| compound | space group | system | method | work function [eV] |
|---|---|---|---|---|
| MnAl₅ intermetallic | P6̄2m | (101̄0) surface plane | DFT-r2SCAN | 4.04 |
| chromium phosphide (Cr₂P) | Pnma | (101) surface plane | DFT-r2SCAN | 4.25 |
| scandium zirconium oxide (Sc₂ZrO) | Cmmm | (130) surface plane | DFT-r2SCAN | 3.90 |
| nickel aluminum hydride (Ni₃AlH) | Pm3̄m | (111) surface plane, nonmagnetic calculation | DFT-r2SCAN | 5.00 |
| manganese ruthenium iridium silicide (Mn₃RuIr₂Si₃) | Amm2 | (140) surface plane | DFT-r2SCAN | 4.46 |
| calcium iridium aluminum silicide (Ca₄IrAlSi₂) | I4/mcm | (211) surface plane | DFT-r2SCAN | 2.51 |
| CaMgAg₂Bi₂ intermetallic | P2₁/m | (201) surface plane | r²SCAN+rVV10 | 3.59 |
| Ni2RhIn3 | Cmmm | (001) surface, no spin | DFT-r2SCAN | 4.28 |
| ZrTa4Mn5 | R-3m | (10-14) surface, no spin | DFT-r2SCAN | 4.07 |
| CsPt2In | C2/c | (100) surface | DFT-r2SCAN | 1.91 |
| MgNi₆Ga intermetallic | P4/mmm | (112) surface plane | DFT-PBEsol | 4.66 |
| Co₂AsP (001) | P2₁/m | - | DFT-r2SCAN | 5.02 |
| scandium bismuth telluride (Sc₂BiTe) | Pbcm | (211) surface plane | DFT-r2SCAN | 2.85 |
| TaV5C3 | C2/m | (111) surface | DFT-r2SCAN | 4.27 |
| GdCo intermetallic | I4₁/amd | (105) surface plane | DFT-r2SCAN | 3.30 |
| NiPd₂ intermetallic | Immm | (031) surface plane | DFT-r2SCAN | 4.86 |